First-principles data

## β-Si3N4 (P63/m), -2% uniaxial strain along [0001]
r²SCAN results
E(ε) − E(0): 7.164 meV per atom
σ (uniaxial, tension positive): -11.17 GPa